a-HfO2 surface at a coverage of 6.7 OH/nm², band of the O-H stretch of OH bonded to two Hf (the lower in wavenumber of 2 such; one mode per cell) at the reacting site after the step O-HfCl3* + H2O → O-HfCl2(OH)* + HCl (earlier: HfCl4 binds at O-H and loses Cl as HCl), A_cell = 1.2 nm² | PBEsol (remark: not checked against measurements; one small patch, and a learned potential made the glass; the product may have lower forms; rough, from few k-points) | IR intensity per cell summed over both in-plane directions: 190 km/mol
α-cristobalite SiO2(101) with 4.9 single silanols per nm², band of the rock of CH3 bonded to N (mixed with the rock of CH3 bonded to C; the higher in wavenumber of 2 such; one mode per cell) at the reacting site before the step O-Hf(NEtMe)(OH)2* + H2O → O-Hf(OH)3* + HNEtMe (earlier: Hf(NEtMe)4 binds at O-H and loses NEtMe as HNEtMe, then H2O replaces the grafted group's NEtMe with OH, releasing HNEtMe (twice)), 1.6 nm² cell | rev-vdW-DF2 (remark: not checked against measurements) | infrared band strength per cell for out-of-plane polarisation: 13 km/mol
otherwise hydrogen-terminated Si(110) surface, band of the bend of SiH bonded to Ge and two Si (mixed with the bend of SiH bonded to three Si; 2 modes per cell) at the reacting site after the step Cl* + H* → HCl(g) (at two bonded surface atoms (Si-Cl and Ge-H)), A_cell = 1.3 nm² | r2SCAN+rVV10 (remark: not checked against measurements; the product may have lower forms) | infrared band strength per cell for out-of-plane polarisation: 1.7 km/mol
β-Si3N4(0001) (NH2: 6.0 nm⁻², NH: 6.0 nm⁻²), band of the Si-N stretch of NH2 bonded to Si (mixed with the motion of the slab's own bonds; rock of NH2 bonded to Si; 7 modes per cell) at the reacting site after the step N-MoF5* + NH3 → N-MoF4(NH2)* + HF (earlier: MoF6 binds at N-H and loses F as HF; one surface proton had also moved), A_cell = 1.5 nm² | PBEsol (remark: not checked against measurements; the product may have lower forms) | infrared band strength per cell for out-of-plane polarisation: 60 km/mol
clean Ru(0001), band of the Si-H stretch of SiH bonded to three Ru (one mode per cell) at the reacting site after the step SiH3* → SiH2* + H* (earlier: SiH4 dissociates at its bond to H), A_cell = 1.0 nm² | rev-vdW-DF2 (remark: not checked against measurements; other bonds also changed, which the equation doesn't show; the product may have lower forms) | infrared band strength per cell for out-of-plane polarisation: 39 km/mol
a-InGaZnO4 surface at a coverage of 6.9 OH/nm², band of the bend of OH bonded to Ga (the higher in wavenumber of 2 such; one mode per cell) at the reacting site before the step O-H* + TiCl4 → O-TiCl3* + HCl, A_cell = 1.2 nm² | PBEsol (remark: not checked against measurements; one small patch, and a learned potential made the glass) | infrared band strength per cell for out-of-plane polarisation: 21 km/mol